crystal & symmetry & method & result \\
\hline
MgAgInSe$_{3}$ & #8 & GGA-PBEsol & shear modulus (Hill average) 13.62 GPa; Young's modulus (Hill average) 37.52 GPa; Poisson's ratio (Hill average) 0.377; longitudinal speed of sound in a polycrystal 3.727 km/s; transverse speed of sound in a polycrystal 1.656 km/s \\
Y$_{3}$Sc$_{2}$ & #166 & PET-OMat-S (machine-learned potential) & shear modulus (Hill average) 18.39 GPa; Young's modulus (Hill average) 47.75 GPa; elastic constant C11 70.19 GPa; elastic constant C12 27.80 GPa; elastic constant C13 21.21 GPa; elastic constant C33 74.56 GPa \\
InAl$_{4}$As$_{2}$Sb$_{3}$ & #8 & PET-MAD-S 1.6+D3(BJ) (machine-learned potential) & shear modulus (Hill average) 30.06 GPa; Young's modulus (Hill average) 76.56 GPa; Poisson's ratio (Hill average) 0.274; Vickers hardness (empirical estimate) 4.539 GPa; longitudinal speed of sound in a polycrystal 4.622 km/s; transverse speed of sound in a polycrystal 2.581 km/s \\
NaAlI4 & I-4 & GGA-PBEsol & shear modulus (Hill average) 0.77 GPa; Young's modulus (Hill average) 2.19 GPa; elastic constant C11 5.36 GPa; elastic constant C12 3.47 GPa; elastic constant C13 4.75 GPa \\
Zr$_{3}$Ti$_{2}$S$_{10}$ & #12 & MACE-MPA-0+D3(BJ) (machine-learned potential) & shear modulus (Hill average) 24.25 GPa; Young's modulus (Hill average) 61.75 GPa; Poisson's ratio (Hill average) 0.273 \\
Zn$_{2}$SnGeAs$_{4}$ & #82 & DFT-LDA & shear modulus (Hill average) 35.33 GPa; Young's modulus (Hill average) 90.02 GPa; highest zone-centre vibration of the computed cell 263.9 cm⁻¹; energy of mixing from ZnSnAs2 and ZnGeAs2 in the I-42d structure 4.557 meV/atom; Poisson's ratio (Hill average) 0.274; longitudinal speed of sound in a polycrystal 4.560 km/s \\
Mg$_{2}$Zn$_{3}$O$_{5}$ & #5 & MACE-MPA-0+D3(BJ) (machine-learned potential) & shear modulus (Hill average) 41.95 GPa; Young's modulus (Hill average) 113.8 GPa; Poisson's ratio (Hill average) 0.357; longitudinal speed of sound in a polycrystal 6.478 km/s; transverse speed of sound in a polycrystal 3.057 km/s; elastic Debye temperature 447.2 K \\
Ge$_{3}$Si$_{3}$C$_{8}$ & #160 & PET-OMAD-S (machine-learned potential) & shear modulus (Hill average) 163.1 GPa; Young's modulus (Hill average) 385.9 GPa; elastic constant C11 433.3 GPa; elastic constant C12 110.2 GPa; elastic constant C13 55.08 GPa; elastic constant C33 520.1 GPa \\
Ga$_{4}$Si$_{2}$SeS & #82 & GGA-PBEsol & shear modulus (Hill average) 34.39 GPa; Young's modulus (Hill average) 87.90 GPa; highest zone-centre vibration of the computed cell 408.9 cm⁻¹; energy of mixing from Ga2SiS and Ga2SiSe in the I-42d structure 2.553 meV/atom; Poisson's ratio (Hill average) 0.278; longitudinal speed of sound in a polycrystal 5.214 km/s \\
HfZr5In4 & P4/mmm & PET-OMat-S (machine-learned potential) & shear modulus (Hill average) 42.79 GPa; Young's modulus (Hill average) 110.9 GPa; elastic constant C11 142.6 GPa; elastic constant C12 52.42 GPa; elastic constant C13 75.65 GPa; elastic constant C33 122.0 GPa \\
NaBC & #187 & HSEsol & shear modulus (Hill average) 117.7 GPa; Young's modulus (Hill average) 278.8 GPa; elastic constant C11 528.0 GPa; elastic constant C12 80.42 GPa; elastic constant C13 1.59 GPa; elastic constant C33 232.7 GPa \\
Rh$_{3}$Ni & #69 & PET-OMat-S (machine-learned potential) & shear modulus (Hill average) 121.2 GPa; Young's modulus (Hill average) 310.3 GPa; elastic constant C11 344.6 GPa; elastic constant C12 183.2 GPa; elastic constant C13 177.1 GPa; elastic constant C33 348.4 GPa \\
Cu$_{2}$Pt$_{3}$Ag$_{4}$ & #44 & EAM (force field) & shear modulus (Hill average) 52.98 GPa; Young's modulus (Hill average) 143.0 GPa; highest zone-centre vibration of the computed cell 193.6 cm⁻¹; energy of mixing from Pt5Ag4 and Cu5Ag4 in the I4/mmm structure -14.82 meV/atom; Poisson's ratio (Hill average) 0.349; longitudinal speed of sound in a polycrystal 4.003 km/s \\
Cs$_{2}$Rb$_{2}$Ag$_{3}$AuS$_{2}$Se$_{2}$ & #1 & PET-MAD-S 1.6 (machine-learned potential) & shear modulus (Hill average) 6.34 GPa; Young's modulus (Hill average) 16.68 GPa; highest zone-centre vibration of the computed cell 329.6 cm⁻¹; energy of mixing from CsRbAg2SSe and CsRbAu2SSe in the Amm2 structure -7.401 meV/atom; Poisson's ratio (Hill average) 0.314; longitudinal speed of sound in a polycrystal 2.306 km/s \\
gadolinium digermanate & #12 & GGA-PBEsol & shear modulus (Hill average) 42.39 GPa; Young's modulus (Hill average) 113.9 GPa; largest spin moment on one atom 6.858 μB; Poisson's ratio (Hill average) 0.343; longitudinal speed of sound in a polycrystal 5.445 km/s; transverse speed of sound in a polycrystal 2.661 km/s \\
MnCo$_{3}$B$_{2}$ & #42 & MACE-MPA-0 (machine-learned potential) & shear modulus (Hill average) 121.5 GPa; Young's modulus (Hill average) 300.8 GPa; Poisson's ratio (Hill average) 0.238; longitudinal speed of sound in a polycrystal 6.613 km/s; transverse speed of sound in a polycrystal 3.878 km/s; elastic Debye temperature 622.9 K \\
CsRbKCdF$_{5}$ & #44 & GGA-PBEsol & shear modulus (Hill average) 14.24 GPa; Young's modulus (Hill average) 37.74 GPa; highest zone-centre vibration of the computed cell 444.6 cm⁻¹; energy of mixing from CsK2CdF5 and CsRb2CdF5 in the Immm structure 2.350 meV/atom; Poisson's ratio (Hill average) 0.325; longitudinal speed of sound in a polycrystal 3.586 km/s \\
Th$_{4}$CuAg$_{3}$As$_{4}$O$_{4}$ & #121 & MACE-MPA-0 (machine-learned potential) & shear modulus (Hill average) 54.89 GPa; Young's modulus (Hill average) 141.2 GPa; highest zone-centre vibration of the computed cell 464.9 cm⁻¹; energy of mixing from ThCuAsO and ThAgAsO in the P4/nmm structure 12.00 meV/atom; Poisson's ratio (Hill average) 0.286; longitudinal speed of sound in a polycrystal 4.329 km/s \\
Co$_{5}$Ag$_{3}$ & #65 & GGA-PBEsol & shear modulus (Hill average) 69.58 GPa; Young's modulus (Hill average) 184.6 GPa; highest zone-centre vibration of the computed cell 261.0 cm⁻¹; Poisson's ratio (Hill average) 0.327; longitudinal speed of sound in a polycrystal 5.194 km/s; transverse speed of sound in a polycrystal 2.636 km/s \\
CsY$_{2}$Br$_{7}$ & #65 & r²SCAN & shear modulus (Hill average) 13.91 GPa; Young's modulus (Hill average) 35.89 GPa; Poisson's ratio (Hill average) 0.290; longitudinal speed of sound in a polycrystal 3.441 km/s; transverse speed of sound in a polycrystal 1.872 km/s; elastic Debye temperature 187.6 K \\
SbP$_{3}$ & #146 & GGA-PBEsol & shear modulus (Hill average) 17.86 GPa; Young's modulus (Hill average) 46.56 GPa; elastic constant C11 72.37 GPa; elastic constant C12 37.11 GPa; elastic constant C13 27.49 GPa; elastic constant C33 43.39 GPa \\
Ca4NiO6 & R-3c & GGA-PBEsol & shear modulus (Hill average) 67.77 GPa; Young's modulus (Hill average) 171.6 GPa; elastic constant C11 202.9 GPa; elastic constant C12 81.38 GPa \\
Cu8Sb & I4/mmm & PET-MAD-S 1.6 (machine-learned potential) & shear modulus (Hill average) 41.34 GPa; Young's modulus (Hill average) 111.0 GPa; elastic constant C11 186.3 GPa; elastic constant C12 71.63 GPa; elastic constant C13 96.95 GPa; elastic constant C33 158.5 GPa \\
Ta$_{5}$W$_{4}$Ru & #123 & SevenNet-0 (machine-learned potential) & shear modulus (Hill average) 41.50 GPa; Young's modulus (Hill average) 118.0 GPa; elastic constant C11 303.7 GPa; elastic constant C12 226.5 GPa; elastic constant C13 227.6 GPa; elastic constant C33 291.8 GPa \\